With PBEsol, we obtain for KAlSiO4 in I-4 (+3.6% biaxial strain parallel to (110)) a lowest optical phonon at the zone centre (negative if imaginary) of 64.07 cm⁻¹, a mean electronic relative permittivity of 2.350 and a long-wavelength refractive index (mean over directions) of 1.533. Measurements on unstrained KAlSiO4 (kaliophilite) find a refractive index of 1.532 (at 589 nm, single tabulated index).
Calculations on MnVF6 in R-3 with PET-OMat-S (machine-learned potential) yield a lowest optical phonon at the zone centre (negative if imaginary) of 64.38 cm⁻¹.
Calculations on Sb2Se2Te in R-3m (+3% shear strain between [11-20] and [0001]) with HSE06+D3 yield a lowest optical phonon at the zone centre (negative if imaginary) of 44.68 cm⁻¹.
Calculations on Hf2W2CN2 in Imm2 with PBEsol yield a lowest optical phonon at the zone centre (negative if imaginary) of 84.02 cm⁻¹.
Calculations on Ga3AlP2As2 in Pmm2 (at p = 1.5 GPa) with r²SCAN+D3(BJ) yield a lowest optical phonon at the zone centre (negative if imaginary) of 73.49 cm⁻¹, a mean electronic relative permittivity of 9.417 and a long-wavelength refractive index (mean over directions) of 3.069.
With PBEsol, we obtain for InGaZnO4 in Imma a lowest optical phonon at the zone centre (negative if imaginary) of 86.69 cm⁻¹, a mean lattice thermal conductivity at 300 K of 13.44 W/(m K) and a mean lattice thermal conductivity at 300 K with a single isotope of each element of 13.55 W/(m K).
Calculations on Ag2InGaSe4 in I-42m with PBEsol yield a lowest optical phonon at the zone centre (negative if imaginary) of 32.06 cm⁻¹.
Calculations on NiAs-type IrSn (+1.5% biaxial strain parallel to (11-20)) with MACE-MPA-0 (machine-learned potential) yield a lowest optical phonon at the zone centre (negative if imaginary) of 91.49 cm⁻¹.
Calculations on Nb2Fe in P-3m1 with r2SCAN (remark: doubtful: a missing or small moment may come from starting with too little spin, or none) yield a lowest optical phonon at the zone centre (negative if imaginary) of 176.8 cm⁻¹.
With PET-MAD-S 1.6 (machine-learned potential), we obtain for HfZrCu in I4mm a lowest optical phonon at the zone centre (negative if imaginary) of 138.5 cm⁻¹.
With HSE06, we obtain for MnPtNi4 in Cmmm a lowest optical phonon at the zone centre (negative if imaginary) of 59.13 cm⁻¹.
Calculations on YRu2GeSi in I4mm (+2% biaxial strain parallel to (001)) with PBEsol yield a lowest optical phonon at the zone centre (negative if imaginary) of 124.9 cm⁻¹.
Calculations on YAlF6 in Fm-3m with PET-MAD-S 1.6 (machine-learned potential) yield a lowest optical phonon at the zone centre (negative if imaginary) of 11.82 cm⁻¹.
Calculations on Sr2Rh3Sn in R-3m with PBEsol yield a lowest optical phonon at the zone centre (negative if imaginary) of 46.95 cm⁻¹, a resistivity from phonons at 300 K (in the basal plane) of 40.88 μΩ cm, a resistivity from phonons at 300 K (along c) of 24.73 μΩ cm, an electron-phonon coupling constant λ of 0.441 and an electrons' mean free path at 300 K of 5.731 nm.
With r2SCAN, we obtain for NbW4Mo in C2/m a lowest optical phonon at the zone centre (negative if imaginary) of 148.5 cm⁻¹.
Calculations on LiHg2TlSe2S2 in C2 with PBEsol yield a lowest optical phonon at the zone centre (negative if imaginary) of 28.85 cm⁻¹.